* beta-Si3N4 (P63/m), vacancy of N next to a vacancy of Si, charge 0, spin 1/2, on the N site with 3 Si at a mean 1.73 Å, about Cs symmetry: DD-PBE0 on HSE06 geometries net unpaired spin on all nitrogen atoms combined 0.98 electrons, net unpaired spin on all silicon atoms combined 0.02 electrons